First-principles data

- NHN* → NH* + N* on Ir(111): rev-vdW-DF2 (remark: this method missed its lab check) activation energy (Ea) relative to the adsorbed reactant state 1.20 eV
- CoAl(110), Al/Co-terminated: cyclo[CH2CH2CH2CH2CH2]* → cyclo[CH2CH2CH2CH2CH]* + H*: r2SCAN+rVV10//rev-vdW-DF2 (remark: not checked against measurements; the slab's lower magnetic state isn't used) reaction energy with each species adsorbed separately -0.30 eV
- Y-doped polar orthorhombic Hf0.5Zr0.5O2 (Pca2₁) with Y on 6.25% of cation sites and charge-compensating vacancies on 1.56% of O sites, film orientation (111), biaxial strain -3%, alloy model: one Hf15Zr15Y2O63 SQS, domain state: single, tensor axes: 1 = long axis, 3 = P direction from the fluorite reference: r2SCAN+rVV10 (remark: not checked against measurements) 33 component of the piezoelectric stress tensor e -2.34 C m⁻², 31 component of the piezoelectric stress tensor e -0.53 C m⁻², 32 component of the piezoelectric stress tensor e -1.96 C m⁻², 15 component of the piezoelectric stress tensor e 0.01 C m⁻², 24 component of the piezoelectric stress tensor e 0.85 C m⁻²
- gas-phase dissociative electron attachment e⁻ + Si(NH2)(OMe)3 → Si(NH2)(OMe)2⁻ + OCH3: B2GP-PLYP-D3(BJ)//ωB97X-D3(BJ) (remark: not checked against measurements) Eth (thermochemical, 0 K) 4.17 eV